Calculated properties

V₂AlC [P6₃/mmc], Zr atom occupying an Al lattice site / r2SCAN / local magnetic moment on Zr: 0 μB / relaxation volume ΔV_rel: 8.1 Å3 / shortest Zr-V interatomic distance: 2.78 Å / shortest Zr-Al interatomic distance: 2.92 Å
Ta₂C [P3̄m1], Zr atom occupying a Ta lattice site / r2SCAN / local magnetic moment on Zr: 0 μB / relaxation volume ΔV_rel: 3.9 Å3 / shortest Zr-C interatomic distance: 2.26 Å